Q: What does PBE give for rhombohedral Cr1 Mn1 Te2 (R3m)?
A: The density of states within about 0.2 eV of the Fermi level is 0.504 states/eV per atom, the mean Fermi velocity is 3.481 10⁵ m/s, the spin polarisation near the Fermi level is 85.07 % and the largest spin moment on one atom is 4.181 μB.